{"formula": "Ca2BiScO6 (calcium bismuth scandium oxide)", "sg": "P21/c", "xc": "r2SCAN's bands fitted to HSE06's (with spin-orbit coupling)", "band gap used in the calculation (HSE06 with spin-orbit coupling) [eV]": 3.95}
{"formula": "Mg4GeSi", "sg": "R-3m", "case": "temperature: 300, bands: hse06, carriers: electrons, doping: 19", "xc": "r2SCAN's bands fitted to HSE06's (with spin-orbit coupling)", "band gap used in the calculation (HSE06 with spin-orbit coupling) [eV]": 0.48}
{"formula": "Ca3Ga2P4 (calcium gallium phosphide)", "sg": "C2/c", "xc": "r2SCAN's bands fitted to HSE06's (with spin-orbit coupling)", "band gap used in the calculation (HSE06 with spin-orbit coupling) [eV]": 1.66}
{"formula": "RhSbTe", "sg": "P213", "xc": "r2SCAN's bands fitted to HSE06's (with spin-orbit coupling)", "band gap used in the calculation (HSE06 with spin-orbit coupling) [eV]": 0.71}
{"formula": "TiSnO4 (titanium tin oxide)", "sg": "P-421m", "case": "temperature: 900, bands: hse06, carriers: holes, doping: 19", "xc": "r2SCAN's bands fitted to HSE06's (with spin-orbit coupling)", "band gap used in the calculation (HSE06 with spin-orbit coupling) [eV]": 3.47}
{"formula": "tin telluride", "sg": "Pnma", "case": "temperature: 600, bands: hse06, carriers: electrons, doping: 19", "xc": "r2SCAN's bands fitted to HSE06's (with spin-orbit coupling)", "band gap used in the calculation (HSE06 with spin-orbit coupling) [eV]": 0.37}
{"formula": "Cu2SiTe3", "sg": "Cc", "case": "temperature: 600, bands: hse06, carriers: holes, doping: 19", "xc": "r2SCAN's bands fitted to HSE06's (with spin-orbit coupling)", "band gap used in the calculation (HSE06 with spin-orbit coupling) [eV]": 0.68}
{"formula": "MoTeS", "sg": "P-3m1", "xc": "r2SCAN's bands fitted to HSE06's (with spin-orbit coupling)", "band gap used in the calculation (HSE06 with spin-orbit coupling) [eV]": 0.52}
{"formula": "GaNbI8", "sg": "C2/m", "case": "temperature: 600, bands: hse06, carriers: holes, doping: 19", "xc": "r2SCAN's bands fitted to HSE06's (with spin-orbit coupling)", "band gap used in the calculation (HSE06 with spin-orbit coupling) [eV]": 1.48}
{"formula": "CdSbP", "sg": "C2", "case": "temperature: 600, bands: hse06, carriers: electrons, doping: 19", "xc": "r2SCAN's bands fitted to HSE06's (with spin-orbit coupling)", "band gap used in the calculation (HSE06 with spin-orbit coupling) [eV]": 0.69}
{"formula": "SrCaTi2Ge2O10", "sg": "P21", "xc": "r2SCAN's bands fitted to HSE06's (with spin-orbit coupling)", "band gap used in the calculation (HSE06 with spin-orbit coupling) [eV]": 4.52}
{"formula": "ZnSeO3·H2O", "sg": "P21/c", "xc": "r2SCAN's bands fitted to HSE06's (with spin-orbit coupling)", "band gap used in the calculation (HSE06 with spin-orbit coupling) [eV]": 5.96}
{"formula": "Ba3As2P", "sg": "P-62m", "xc": "r2SCAN's bands fitted to HSE06's (with spin-orbit coupling)", "band gap used in the calculation (HSE06 with spin-orbit coupling) [eV]": 0.91}
{"formula": "ullmannite-type BiIrSe", "xc": "r2SCAN's bands fitted to HSE06's (with spin-orbit coupling)", "band gap used in the calculation (HSE06 with spin-orbit coupling) [eV]": 1.03}
{"formula": "gallium antimonide", "xc": "r2SCAN's bands fitted to HSE06's (with spin-orbit coupling)", "band gap used in the calculation (HSE06 with spin-orbit coupling) [eV]": 0.65}
{"formula": "NaGaW2O8 (sodium gallium tungsten oxide)", "sg": "C2/c", "case": "temperature: 900, bands: hse06, carriers: electrons, doping: 19", "xc": "r2SCAN's bands fitted to HSE06's (with spin-orbit coupling)", "band gap used in the calculation (HSE06 with spin-orbit coupling) [eV]": 4.63}
{"formula": "MgSnAsP", "sg": "I212121", "xc": "r2SCAN's bands fitted to HSE06's (with spin-orbit coupling)", "band gap used in the calculation (HSE06 with spin-orbit coupling) [eV]": 1.65}
{"formula": "chalcopyrite CuBSe2", "xc": "r2SCAN's bands fitted to HSE06's (with spin-orbit coupling)", "band gap used in the calculation (HSE06 with spin-orbit coupling) [eV]": 2.35}
{"formula": "LiZn2GaS4 (lithium zinc gallium sulfide)", "sg": "I-42m", "xc": "r2SCAN's bands fitted to HSE06's (with spin-orbit coupling)", "band gap used in the calculation (HSE06 with spin-orbit coupling) [eV]": 3.73}
{"formula": "LiCuV2O6 (lithium copper vanadium oxide)", "sg": "R3", "case": "temperature: 300, bands: hse06, carriers: electrons, doping: 19", "xc": "r2SCAN's bands fitted to HSE06's (with spin-orbit coupling)", "band gap used in the calculation (HSE06 with spin-orbit coupling) [eV]": 1.70}
{"formula": "Ag2GeS3", "sg": "Cmc21", "xc": "r2SCAN's bands fitted to HSE06's (with spin-orbit coupling)", "band gap used in the calculation (HSE06 with spin-orbit coupling) [eV]": 1.76}
{"formula": "Sc2SeS2", "sg": "Immm", "xc": "r2SCAN's bands fitted to HSE06's (with spin-orbit coupling)", "band gap used in the calculation (HSE06 with spin-orbit coupling) [eV]": 2.01}
{"formula": "CuGa2AsS2", "sg": "I-4m2", "xc": "r2SCAN's bands fitted to HSE06's (with spin-orbit coupling)", "band gap used in the calculation (HSE06 with spin-orbit coupling) [eV]": 1.14}
{"formula": "chalcopyrite silver aluminum selenide", "sg": "I-42d", "xc": "r2SCAN's bands fitted to HSE06's (with spin-orbit coupling)", "band gap used in the calculation (HSE06 with spin-orbit coupling) [eV]": 2.27}